Computed values

compound & space group & system & functional & remark & isotropic hyperfine parameter a for ¹¹B [MHz] & ¹¹B anisotropic hyperfine constant b (A∥ = a + 2b) [MHz] \\
\hline
h-BN & P63/mmc & C on B's site next to Mg on B's site, at the measured lattice, charge -1, spin 1/2, about C1 symmetry, nucleus: B with 3 N at 1.44 to 1.46 Å, 2.48 Å from the atom with the most spin & hybrid DFT (HSE06) & this charge is never the stable one; in a test radical the isotropic part was over 25% off the all-electron value & 3.74 & 2.81 \\